First-principles data

crystal, symmetry, method, average volume per atom [Å³/atom]
orthorhombic magnesium germanium nitride, "Pna2_1, orthorhombic", PET-OMat-S (machine-learned potential), 12.1